DFT results

formula  space group  system  theory  largest lasting moment of a d shell in the paramagnet [μB]  largest instantaneous moment of a d shell [μB]
niobium tetrafluoride (NbF4)  I4/mmm  uniaxial strain ∥ [100]: +2%, transverse dimensions constant  PBEsol+DMFT  0.949  1.354